monoclinic HfO₂ (space group #14), pair made of a hydrogen interstitial defect and substitutional strontium on the hafnium site, charge -1, C1 symmetry, atom: the defect's H, with 1 O, 1 Hf and 1 Sr as neighbours by DFT (r2SCAN) -> ω_E (stiffest axis, all other atoms clamped) 3509 cm^-1, middle principal Einstein frequency of the atom with the rest of the lattice held fixed 849 cm^-1, ν̃_E (softest axis, all other atoms fixed) 644 cm^-1
the aqueous cleavage of the Hf-N bond of Hf(OH)3-NH2 (a cluster model of the oxidised surface of a nitride of Hf) by water, 3 further explicit waters, in pure water, hydrolysis by r²SCAN-D4/SMD//B3LYP-D4 (remark: this method missed its lab check; the change with temperature is unreliable; the metal has fewer neighbors than in many solids, so may react far more easily than its film; the metal may hold too few waters; ωB97M-V's barriers on metals are below measured ones) -> log10(k_Eyring/s⁻¹) per bond at 80 °C in pure water 5.2, log10(k_Eyring/s⁻¹) per bond at 160 °C in pure water 6.5
the reaction CH3NCH(O)O* → CH3NCHO* + O* on Cu(111) by harmonic transition-state theory on RPBE//rev-vdW-DF2 -> log10 of the rate constant of the forward reaction in s⁻¹ at 200 °C 11.7, log10 of the rate constant of the forward reaction in s⁻¹ at 300 °C 11.9, log10 of the rate constant of the forward reaction in s⁻¹ at 400 °C 12.1, 300 °C reverse rate constant per site at unit coverages, log10(k/s⁻¹) -1.1
Rh (space group Fm-3m), Be on Rh's site by DFT (PBEsol) (remark: this method missed its lab check) -> triply degenerate eigenvalue of the elastic dipole tensor (> 0 for dilatation of the crystal) -6.5 eV